Computed values

Compound & Symmetry & Case & Theory & Ionization energy [eV] \\
\hline
thortveitite-type scandium digermanate(111) surface & - & top layer O, then O and Sc, from the bulk band edges & DFT-HSE06 & 8.19 \\
Ti$_{2}$KH$_{2}$F$_{11}$(001) surface & P-1, no. 2 & top layer F, then K, from the bulk band edges & DFT-HSE06 & 11.07 \\
CdHgO$_{2}$(11-1) surface & C2/m, no. 12 & top layer O, then HgCd, from the bulk band edges & DFT-r2SCAN & 5.52 \\
PdAgF$_{6}$(01-1) surface & P-1, no. 2 & top layer F, then F and F, from the bulk band edges & DFT-HSE06 & 9.36 \\